{"compound": "(100) GaZrSe surface", "space_group": "P4/nmm, no. 129", "system": "5.5 Å slab", "method": "DFT (r2SCAN)", "electronic density of states near the Fermi level (within about 0.2 eV) [states/eV per atom]": 0.453}
{"compound": "HgCd2O3", "space_group": "Imm2, no. 44", "method": "DFT-PBEsol", "shear modulus (VRH average) [GPa]": 10.75, "polycrystalline Young's modulus (Hill) [GPa]": 31.16, "Poisson's ratio (Voigt–Reuss–Hill average)": 0.449, "longitudinal sound velocity vl (polycrystalline) [km s⁻¹]": 3.854, "S-wave velocity of the polycrystalline material [km s⁻¹]": 1.173, "Debye characteristic temperature from elastic data [K]": 155.5}
{"compound": "Pd2CaSrP2", "space_group": "Pmm2, no. 25", "method": "HISS", "computed bandgap [eV]": 0.0}
{"compound": "Pd13Te3", "space_group": "Fd-3m", "method": "MN15-L", "electronic density of states near the Fermi level (within about 0.4 eV) [states/eV per atom]": 0.511}
{"compound": "Mn3Ta2Ge", "space_group": "R-3m, no. 166", "system": "neutral Ge vacancy, 24-atom simulation cell", "method": "HSE12s", "electronic density of states near the Fermi level (within about 0.4 eV) [states/eV per atom]": 0.622, "spin polarisation near the Fermi level [%]": 9.93, "total magnetic moment per cell [Bohr magnetons]": 41.27, "highest spin magnetic moment among all atomic sites [Bohr magnetons]": 4.019}
{"compound": "Mo2S3Te", "space_group": "P-3m1, no. 164", "system": "Te-site Br, site fraction 1/6", "method": "HSE06+D3(BJ)", "remark": "doubtful: it includes the strain energy of another functional's geometry", "substitution energy E_sub [eV]": 0.5}
{"compound": "(110) CrNaCs2F6 surface", "space_group": "Fm-3m, no. 225", "system": "12.2 Å slab", "method": "HSEsol", "computed bandgap [eV]": 5.0}
{"compound": "Li2RbKTe2", "space_group": "P4mm, no. 99", "method": "DFT (r2SCAN)", "Debye characteristic temperature from elastic data [K]": 191.9}
{"compound": "(110) Pd3Te2 surface", "space_group": "Cmcm, no. 63", "system": "11.1 Å slab", "method": "DFT-PBEsol", "computed bandgap [eV]": 0.0}
{"compound": "KMnCl3", "space_group": "P-1", "system": "neutral Cl vacancy (site 3 of 3), 30-atom cell", "method": "r²SCAN+rVV10", "total magnetic moment per cell [Bohr magnetons]": 1, "highest spin magnetic moment among all atomic sites [Bohr magnetons]": 4.384}
{"compound": "Hf2BiNaO6", "space_group": "R3, no. 146", "system": "neutral O vacancy (2-fold site), 40-atom supercell, elemental reference states", "method": "DFT (r2SCAN)", "E_f [eV]": 5.4}
{"compound": "Al2In3P4As", "space_group": "Imm2, no. 44", "method": "PET-OMat-S (machine-learned potential)", "V/N [Å^3/atom]": 25}
{"compound": "PdLa3", "space_group": "Cmcm, no. 63", "system": "neutral La vacancy (15-fold site), supercell size: 24 atoms, chemical potential limit: Pd-rich", "method": "hybrid DFT (HSE06)", "remark": "doubtful: it includes the strain energy of another functional's geometry", "E_f [eV]": 1.4}
{"compound": "Cr9Li2Si16", "space_group": "P1", "system": "far pair", "method": "DFT (r2SCAN)", "total magnetic moment per cell [Bohr magnetons]": 6, "highest spin magnetic moment among all atomic sites [Bohr magnetons]": 0.933, "pair interaction energy E_int (negative values indicate attraction) [eV]": 0.153}
{"compound": "ScHf2Zr3N6", "space_group": "C2/m", "system": "(010) surface, 9.6 Å film", "method": "hybrid DFT (HSE06)", "electronic density of states near the Fermi level (within about 0.2 eV) [states/eV per atom]": 0.335}
{"compound": "Hf5CN4", "space_group": "I4/mmm, no. 139", "system": "neutral Hf vacancy (next to 1 C and 5 N), 50-atom simulation cell", "method": "DFT-PBEsol", "electronic density of states near the Fermi level (within about 0.4 eV) [states/eV per atom]": 0.239}
{"compound": "(010) Bi2AsS2 surface", "space_group": "C2/m, no. 12", "system": "8.1 Å slab", "method": "DFT-PBEsol", "surface energy [J m-2]": 0.6}
{"compound": "Sn2Ca2Ba2As3P", "space_group": "Cm, no. 8", "method": "MACE-MPA-0 (machine-learned potential)", "formation enthalpy [eV/atom]": -0.9}
{"compound": "Na2CsH3", "space_group": "Immm, no. 71", "method": "BLYP+SOC", "effective mass of electrons [m0]": 0.54}
{"compound": "Zn3SSeTe", "space_group": "Imm2", "system": "(100) surface, 10.1 Å film", "method": "r²SCAN+D3(BJ)", "conduction band minimum below the vacuum level [eV]": 3.5}
{"compound": "(110) Ir3Ru surface", "space_group": "P4/mmm, no. 123", "system": "9.5 Å slab", "method": "mBEEF", "workfunction [eV]": 5.5}
{"compound": "TaSr2O4", "space_group": "I4/mmm, no. 139", "method": "DFT-PBEsol", "electronic density of states near the Fermi level (within about 0.4 eV) [states/eV per atom]": 0.342}
{"compound": "(100) Y4N3 surface", "space_group": "I4/mmm, no. 139", "system": "12.2 Å slab", "method": "hybrid DFT (HSE06)", "electronic density of states near the Fermi level (within about 0.2 eV) [states/eV per atom]": 0.270}
{"compound": "Cd3MgSTe3", "space_group": "R3m, no. 160", "method": "SCAN+rVV10", "remark": "doubtful: it includes the strain energy of another functional's geometry", "formation enthalpy [eV/atom]": -0.6}
{"compound": "GaCoFeSi", "space_group": "F-43m, no. 216", "method": "PET-OMat-S (machine-learned potential)", "longitudinal sound velocity vl (polycrystalline) [km s⁻¹]": 6.300, "S-wave velocity of the polycrystalline material [km s⁻¹]": 3.273, "Debye characteristic temperature from elastic data [K]": 486.9}
{"compound": "(100) Mg2BaO3 surface", "space_group": "Immm, no. 71", "system": "7.1 Å slab", "method": "HISS", "computed direct gap Eg,dir [eV]": 4.595}
{"compound": "(10-10) InCuSc surface", "space_group": "P-62m, no. 189", "system": "19.0 Å slab", "method": "DFT (r2SCAN)", "nearest-neighbor distance averaged over all atoms [Å]": 2.719, "extent of the slab's atomic coordinates along the surface normal [Å]": 17.64, "shortest interatomic distance [Å]": 2.648}
{"compound": "VNb3TaN5", "space_group": "Amm2, no. 38", "system": "neutral Nb vacancy (site 3 of 3), 50-atom supercell, elemental reference states", "method": "DFT (r2SCAN)", "E_f [eV]": 4.0}
{"compound": "MgMoPt6", "space_group": "P4/mmm", "system": "neutral Mo-on-Pt antisite (next to 4 Mg and 8 Pt), 32-atom cell", "method": "DFT (r2SCAN)", "electronic density of states near the Fermi level (within about 0.4 eV) [states/eV per atom]": 0.773}
{"compound": "Rb2GeAs2", "space_group": "Ibam, no. 72", "system": "neutral native Rb interstitial, 30-atom simulation cell", "method": "AM05", "computed maximum gap around the Fermi energy [eV]": 0.767, "computed E_gap (HOMO-LUMO) [eV]": 0.000}
{"compound": "Ag2Pt7La3", "space_group": "C2/m, no. 12", "system": "neutral Pt-on-Ag antisite defect, 36-atom simulation cell", "method": "DFT-PBEsol", "electronic density of states near the Fermi level (within about 0.4 eV) [states/eV per atom]": 0.568}
{"compound": "(110) ZnAu3Y4 surface", "space_group": "P4/mmm, no. 123", "system": "5.0 Å slab", "method": "r²SCAN+SOC", "electronic density of states near the Fermi level (within about 0.2 eV) [states/eV per atom]": 0.862}